| crystal | symmetry | case | theory | remark | result |
|---|---|---|---|---|---|
| Li$_2$TiWO$_6$ | #83 | - | DFT (r2SCAN) | doubtful | directional harmonic mean hole mass ⟨1/m$_h$*⟩⁻¹ 1.776 mₑ |
| Sr6SiGeO2 | Pmma | +1.6% biaxial strain in the (001) plane | DFT-PBE | doubtful: the gap is so narrow that the bands may be inverted | directional harmonic mean hole mass ⟨1/m$_h$*⟩⁻¹ 0.113 mₑ |
| N-phase sodium niobium oxide | - | - | DFT-PBE | doubtful | directional harmonic mean hole mass ⟨1/m$_h$*⟩⁻¹ 2.930 mₑ |
| HfZr$_3$O$_8$ | #38 | -1% equibiaxial strain in (001) | DFT (r2SCAN) | doubtful | directional harmonic mean hole mass ⟨1/m$_h$*⟩⁻¹ 1.268 mₑ |
| Cd$_4$SSe$_2$Te | #6 | +2% equibiaxial strain in (001) | DFT (r2SCAN) | - | directional harmonic mean hole mass ⟨1/m$_h$*⟩⁻¹ 0.280 mₑ; total energy per atom referenced to zero strain 4.670 meV/atom; average of the two in-plane principal stresses (tension taken as positive) 1.377 GPa |
| Ge2SiN4 | Pm | +2% uniaxial strain along [010] | PW91 | doubtful | directional harmonic mean hole mass ⟨1/m$_h$*⟩⁻¹ 1.225 mₑ |
| WSSe | - | sheet, +0.8% biaxial strain in its plane | PW91 | doubtful | directional harmonic mean hole mass ⟨1/m$_h$*⟩⁻¹ 2.849 mₑ |
| K$_4$HF$_3$ | #123 | - | PBE+D3 | - | directional harmonic mean hole mass ⟨1/m$_h$*⟩⁻¹ 1.340 mₑ; Voigt–Reuss–Hill shear modulus 14.10 GPa; modulus of elasticity (Hill average) 35.58 GPa; C$_{11}$ 43.20 GPa; C$_{12}$ 20.64 GPa |
| NaAgCl$_2$ | #123 | - | rev-vdW-DF2 | - | directional harmonic mean hole mass ⟨1/m$_h$*⟩⁻¹ 0.698 mₑ |
| Hf$_2$ZrS$_6$ | #12 | +1% equibiaxial strain in (001) | DFT (LDA) | - | directional harmonic mean hole mass ⟨1/m$_h$*⟩⁻¹ 0.629 mₑ |
| arsenolite (arsenic(III) oxide) | - | - | DFT (LDA) | doubtful | directional harmonic mean hole mass ⟨1/m$_h$*⟩⁻¹ 2.800 mₑ |
| LiBGeO$_4$ | #82 | - | DFT-PBEsol | doubtful | directional harmonic mean hole mass ⟨1/m$_h$*⟩⁻¹ 4.067 mₑ |
| hydrogen chloride | #107 | pressurized to 3 GPa | DFT (LDA) | - | directional harmonic mean hole mass ⟨1/m$_h$*⟩⁻¹ 0.850 mₑ |
| ScGe2TaO6 | Fm-3m | at 1.5 GPa | DFT (r2SCAN) | doubtful | directional harmonic mean hole mass ⟨1/m$_h$*⟩⁻¹ 1.573 mₑ |
| TiWO5 | Pmc21 | +2.25% shear strain between [001] and [010] | TPSS | doubtful: the cell may not be fully relaxed | directional harmonic mean hole mass ⟨1/m$_h$*⟩⁻¹ 1.776 mₑ |
| zirconium(IV) chloride | #13 | pressurized to 3 GPa | r2SCAN+D3(BJ) | doubtful | directional harmonic mean hole mass ⟨1/m$_h$*⟩⁻¹ 1.344 mₑ |
| Pb$_3$SnTi$_2$O$_9$ | #8 | +0.5% [010] uniaxial strain | LDA+U | doubtful: the cell may not be fully relaxed | directional harmonic mean hole mass ⟨1/m$_h$*⟩⁻¹ 0.584 mₑ |
| CdI2-type hafnium disulphide | - | - | PBE+D3(BJ) | - | directional harmonic mean hole mass ⟨1/m$_h$*⟩⁻¹ 0.656 mₑ |
| Hf3Si3N8 | P-6 | - | DFT-PBEsol | - | directional harmonic mean hole mass ⟨1/m$_h$*⟩⁻¹ 3.573 mₑ |
| titanium orthosilicate | #5 | -1% equibiaxial strain in (010) | WC | doubtful | directional harmonic mean hole mass ⟨1/m$_h$*⟩⁻¹ 2.101 mₑ |
| Ag3AsS3 | C2/c | -1% uniaxial strain along [001] | PBE+D3 | doubtful | directional harmonic mean hole mass ⟨1/m$_h$*⟩⁻¹ 1.329 mₑ |
| MgZnHf$_2$O$_6$ | #26 | - | DFT-PBE | - | directional harmonic mean hole mass ⟨1/m$_h$*⟩⁻¹ 1.099 mₑ |
| SnSiO$_4$ | #3 | - | PBEsol+D3 | - | directional harmonic mean hole mass ⟨1/m$_h$*⟩⁻¹ 4.481 mₑ |
| Ba$_3$HfTi$_2$O$_9$ | #123 | pressurized to 9 GPa | DFT-PBEsol | doubtful | directional harmonic mean hole mass ⟨1/m$_h$*⟩⁻¹ 1.100 mₑ |